Simulation summary

We ran HSE06 on r2SCAN+rVV10 geometries on the polar Pca2₁ phase of Hf0.5Zr0.5O2 with 3.12 cat.% Be and compensating vacancies on 1.56% of O sites (biaxially strained (+2%) (111) film, single Zr16Hf15BeO63 SQS, coherent polarization reversal through the tetragonal structure) (remark: not checked against measurements) and found that its ferroelectric switching energy barrier is 33.8 meV per formula unit.
When Ga on Zr's site next to N on O's site in monoclinic ZrO2 (space group P21/c) (charge -1, spin 1/2, on the O site with 3 Zr at a mean 2.09 Å, about C1 symmetry, nucleus: Zr with 6 O at 2.05 to 2.30 Å and 1 N at 2.21 Å, 2.21 Å from the atom with the most spin) is calculated with DD-PBE0 on HSE06 geometries (remark: this charge is never the stable one), the quadrupolar coupling constant of ⁹¹Zr is -24.7 MHz and the ∫(ρ↑ − ρ↓) dV over the atom's Voronoi cell is -0.008 electrons.
We ran HSE06 on r2SCAN+rVV10 geometries on GaN in the flat-layer P6_3/mmc-type hexagonal structure (planarity imposed), with Sr on 4.17% and Ti on 4.17% of cation sites (unstressed, disorder represented by a single Ga44Sr2Ti2N48 quasirandom cell) (remark: not checked against measurements) and found that its energy difference from the wurtzite phase, E − E_wurtzite is 444.4 meV per formula unit.
When CH3CH(CH3)NCHCNCH(CH3)CH3* → CH3CH(CH3)NCHCNC(CH3)CH3* + H* on Co/Si-terminated CoSi2(110) is calculated with rev-vdW-DF2, the C–H distance in the transition state, breaking bond is 1.75 Å, the imaginary frequency of the transition state (magnitude, rigid slab) is 699 cm⁻¹, the net Bader charge of the adsorbate at the transition state is -1.87 e and the E_ZPE(TS) − E_ZPE(IS) is -0.20 eV.
We ran PBEsol ΔSCF on r2SCAN+rVV10 geometries on a C atom (in C3H7O2V; bonded to H, O and 2 C) of the adsorbed product of the step O-H* + O-VO(OiPr)2* → (O)2VO(OiPr)* + iPrOH (earlier: VO(OiPr)3 binds at O-H and loses OiPr as iPrOH) on amorphous SiO2 with 4.1 OH per nm² (coverage 0.69 per nm²) (remark: not checked against measurements; one small patch, and a learned potential made the glass; the surface is metastable, as it has a lower form; the product may have lower forms) and found that its core-level C 1s binding-energy shift (relative to C bonded to H, O and 2 C in gaseous VO(OiPr)3) is 0.52 eV.
When the gas-phase reaction Hf(CH3O)3Cp + SiH3OH → Hf(OSiH3)(CH3O)2Cp + CH3OH (second reactant: a molecular model of a lone silanol, in its smallest model; surface modeled: silica) is calculated with ωB97M-V//ωB97X-D3(BJ) (remark: not checked against measurements), the reaction Gibbs energy Δ_rG at 200 °C and 1 bar is -23.9 kJ/mol, the reaction Gibbs energy Δ_rG at 300 °C and 1 bar is -23.5 kJ/mol and the reaction Gibbs energy Δ_rG at 400 °C and 1 bar is -23.0 kJ/mol.
When C_O-C_O in ordered Hf0.5Zr0.5O2 (space group No. 7) (ordered alloy, lowest-energy configuration for each charge state) is calculated with r²SCAN (remark: its two charges lie on unlike sites or axes; not checked against measurements), the (0/2−) defect level above the top of the valence band is 3.26 eV, the d(E_T − E_V)/dp, 0/-2 level is -1 meV/GPa and the pressure coefficient of E_C − ε(0/-2) is 14 meV/GPa.
When zinc blende ZnO co-doped with 25% Li and 25% Al on the cation sites (unstressed, disorder represented by a single Zn24Li12Al12O48 quasirandom cell) is calculated with r2SCAN+rVV10 (remark: not checked against measurements), the unit-cell edge length a is 4.430 Å.
We ran PBE0-D3(BJ)//ωB97X-D3(BJ) on gaseous Co(CO)2(NO)(SMe2) (name: dicarbonyl(dimethyl sulfide)(nitrosyl)cobalt) (remark: not checked against measurements) and found that its adiabatic ionization energy is 6.94 eV, its EA (vertical) is 0.25 eV, its adiabatic electron affinity (anion is a weakly bound complex of fragments) is 0.90 eV and its VDE of the anionic complex of weakly interacting fragments is 2.31 eV.
We ran HSE06+D3(BJ) on a near-interface O dangling bond back-bonded to two Hf for amorphous HfO2 on monolayer MoS2 (z = 1.4 Å into amorphous HfO2, with z = 0 at interface 2) (remark: one site in one model; this method missed its lab check) and found that its E(+1/0) − E_v, 1L-MoS2 is 0.31 eV and its E(0/-1) − E_v, 1L-MoS2 is 0.36 eV.
When La_In in zincblende InAs (electrically neutral, 1x10^20 defects/cc) is calculated with PBEsol (partly with r2SCAN force constants) + T-matrix and Boltzmann transport (remark: the same calculation in r2SCAN missed its lab check; from a small supercell, whose images affect the defect strongly; the host's gap nearly or wholly closes in this functional), the ⟨τ_ph-def⁻¹⟩ at 0.5 THz (mass difference only) is 0.0036 ns⁻¹, the ⟨τ_ph-def⁻¹⟩ at 1 THz (mass difference only) is 0.15 ns⁻¹, the ⟨τ_ph-def⁻¹⟩ at 1.5 THz (mass difference only) is 2.7 ns⁻¹ and the ⟨τ_ph-def⁻¹⟩ at 2 THz (mass difference only) is 1.7 ns⁻¹.
When a surface O atom (bonded to 2 Hf, and to Al of the adsorbate; level with the adsorbate-free surface's top heavy atom) beside intact adsorbed AlEt3 on pristine monoclinic HfO2(001) (coverage 0.95 × 10¹⁴ cm⁻²) is calculated with r2SCAN ΔSCF on r2SCAN+rVV10 geometries (remark: its lab check passed, but had no case like this; the surface is metastable, as it has a lower form; at best metastable, as a reacted form is lower), the O 1s binding energy (referenced to the vacuum level of the adsorbate-free surface, calibrated to one measured line) is 535.97 eV, the O 1s relative binding energy (substrate line set to zero) is -0.08 eV, the initial-state term of ΔE_B(O 1s) relative to the substrate line is -0.34 eV and the core-hole screening contribution to the O 1s BE shift relative to the substrate signal is 0.26 eV.
We ran PBEsol ΔSCF on r2SCAN+rVV10 geometries on a surface Ge atom (bonded to 2 Ge, and to N of the adsorbate; 0.2 Å above the adsorbate-free surface's top heavy atom) beside reacted NH (inserted into a surface Ge-Ge bond) on bare (100)-oriented germanium surface with asymmetric dimers in a primitive (2×2) pattern (coverage 0.78 × 10¹⁴ cm⁻²) (remark: a 3p hole stands in for the 3d one; other products may be lower) and found that its Ge 3d5/2 binding energy (referenced to the vacuum level of the adsorbate-free surface, calibrated to one measured line) is 33.74 eV and its Ge 3d5/2 relative binding energy (substrate line set to zero) is -0.09 eV.
We ran DD-PBE0 + transition-state theory with r2SCAN prefactors on the molecular H2 interstitial defect in a-InGaZnO4 cooled at a rate of 3 K ps⁻¹ (sites beside voids, averaged) (remark: a learned potential made the glass; not checked against measurements) and found that its common logarithm of the H2 jump rate over the lowest barrier, per second, 100 °C, charge state 0 is 0.2.
When the third intermediate in the aqueous cleavage of the Si-N bond of Si(OH)2F-NHSiH3 (a cluster model of silicon nitride) by OH⁻ with N(CH3)4⁺ (3 further explicit waters, etchant at 1 mol/L, its parts already together, associative path; at this point: adduct) is calculated with ωB97M-V/SMD//B3LYP-D4, the WBI of the Si–N bond to the leaving group is 0.33, the q_IAO(central Si) is 1.85 e and the IAO charge on the leaving N is -0.94 e.
We ran r²SCAN on Si3Ge (P-4m2) with a substitutional S concentration of 7.5×10²⁰/cm³ (6.25% of Ge lattice sites) (ordered alloy, periodically repeated neutral dopants, lattice constants fixed at the undoped r2SCAN values, no SOC) (remark: not checked against measurements; its carriers are neither clearly free nor bound) and found that its Γ→Z conduction valley energy at fraction 0.33 relative to the conduction band edge (undoped host) is 0.189 eV.